Calculated properties

DFT-r2SCAN predicts that CaAg2GeSi (space group I4mm, tetragonal) has a modulus of rigidity of 38.7 GPa, a modulus of elasticity of 99.8 GPa, a transverse contraction ratio of 0.29, a mass density of 6.01 g/cm3, a hydrostatic bulk modulus of 78.5 GPa and a universal anisotropy index (5G_V/G_R + K_V/K_R − 6) of 0.17.
r2SCAN+rVV10 gives LaGeBi (space group Cmcm) an imaginary part of the interband dielectric function at 0.5 eV of 44, an imaginary part of the interband dielectric function at 0.75 eV of 32, an imaginary part of the interband dielectric function at 1 eV of 25, an imaginary part of the interband dielectric function at 1.25 eV of 18, an imaginary part of the interband dielectric function at 1.5 eV of 14 and an imaginary part of the interband dielectric function at 2 eV of 14.